First-principles data

1. clean W(110), reaction Si(nBu)(OH)3 → Si(nBu)(OH)2* + OH* (Si(nBu)(OH)3 = butyltrihydroxysilane), surface cell area 1.13 nm², p = 10 Pa: transition-state theory on r2SCAN+rVV10 (remark: this method missed its lab check on sticking probabilities; the adsorbed molecule has a nearly broken bond; the product can fall back, so it assumes a further step that takes 1 s) base-10 logarithm of the per-site net rate in s⁻¹ at 150 °C, assuming no competing reactions 4.3, base-10 logarithm of the per-site net rate in s⁻¹ at 250 °C, assuming no competing reactions 4.3, base-10 logarithm of the per-site net rate in s⁻¹ at 350 °C, assuming no competing reactions 4.2, base-10 logarithm of the per-site net rate in s⁻¹ at 450 °C, assuming no competing reactions 3.0
2. interstitial Fe inside the layer in free-standing monolayer 2H-MoS2: r2SCAN+rVV10 (remark: the same atoms are lower as another defect; not checked against measurements) E_f(q = 0), μ_Fe = μ(bcc Fe) 5.18 eV
3. diamond cubic Si [Fd-3m], Ni on Si's site, in its lowest form at each charge: HSE06 (remark: the spin is unsure; a charge isn't stable at this strain) change in defect formation energy at -2% biaxial strain in the (001) plane, most favorable orientation, charge state -2, Fermi level at the VBM -365 meV, change in defect formation energy at +2% biaxial strain in the (001) plane, most favorable orientation, charge state -2, Fermi level at the VBM -359 meV
4. amorphous HfO2 with 6.7 OH per nm², reaction Hf(NEtMe)4 → HfC12H32N4(H)* (in which the surface's O-H bond parts, with what it took from the surface in brackets; Hf(NEtMe)4 = tetrakis(ethylmethylamido)hafnium) at a full inhibitor layer of butylphosphonic acid (bound by BuPO3H2 + OH* → PC4H10O3* + H2O; 3.3 per nm²), 1.19 nm² cell: optB88-vdW//r2SCAN+rVV10 (remark: not checked against measurements; one patch of a glass that a learned potential made) final-state energy with products adsorbed, relative to reactants at infinite separation -0.46 eV